Calculations on Y2ZnIn in P4/mmm (+1.2% uniaxial strain along [001]) with r²SCAN yield a lowest optical phonon at the zone centre (negative if imaginary) of 101.5 cm⁻¹.
Calculations on V2Co in I4/mcm with MS-B86bl yield a volume of 12.5 Å³/atom.
Calculations on Sc6AlSnC2 in Fm-3m with HSE06 (remark: doubtful: it includes the strain energy of another functional's geometry) yield an energy of mixing from Sc3AlC and Sc3SnC in the Pm-3m structure of -17.83 meV/atom.
Calculations on SrPtAuIn in R3m with HSE06 yield a density of states within about 0.2 eV of the Fermi level of 0.374 states/eV per atom and a mean Fermi velocity of 8.596 10⁵ m/s.